According to r2SCAN, Hf3B4 (space group Immm) has a room-temperature resistivity of 14.0 μΩ·cm.